Calculated properties

[DFT (r2SCAN)] tetragonal Ti₅VZn₂ (No. 139): perceptual lightness L* = 77, colour parameter a* = -1, b* (CIELAB color) = 3, CIELAB chroma = 3
[DFT (r2SCAN)] orthorhombic Sc₅TiCu₆ (No. 71): perceptual lightness L* = 69, colour parameter a* = 7, b* (CIELAB color) = 7, CIELAB chroma = 10
[DFT (r2SCAN)] monoclinic ordered Hf₀.₅Zr₀.₅Si (No. 11): perceptual lightness L* = 75, colour parameter a* = 2, b* (CIELAB color) = 5, CIELAB chroma = 6
[DFT (r2SCAN)] trigonal Mg₂Rh₃Sb (No. 164): perceptual lightness L* = 76, colour parameter a* = -2, b* (CIELAB color) = 2, CIELAB chroma = 3
[DFT (r2SCAN)] TiSbS2 (C2/c): perceptual lightness L* = 75, colour parameter a* = -2, b* (CIELAB color) = 11, CIELAB chroma = 11
[DFT (r2SCAN)] monoclinic Y₃Ni₄Cu₂ (No. 12): perceptual lightness L* = 80, colour parameter a* = 0.00, b* (CIELAB color) = 2, CIELAB chroma = 2
[DFT (r2SCAN)] CaAg3 (R-3m): perceptual lightness L* = 93, colour parameter a* = -1, b* (CIELAB color) = 7, CIELAB chroma = 8
[DFT (r2SCAN)] cubic Ba₂AgBiO₆ (No. 225): perceptual lightness L* = 66, colour parameter a* = 2, b* (CIELAB color) = -3, CIELAB chroma = 4